Calculated properties

Calculations on a single Cu adatom on the Al(111) surface alloy with 25 at.% Zr in the outermost layer with r²SCAN+rVV10 (remark: the added element's arrangement is assumed) yield a distance to the nearest Al atom (at the easiest hop's saddle) of 2.37 Å, a height above the clean surface's outermost atom (at the easiest hop's saddle) of 1.68 Å and a magnitude of its Hirshfeld spin moment (at the easiest hop's saddle) of 0.00 μB.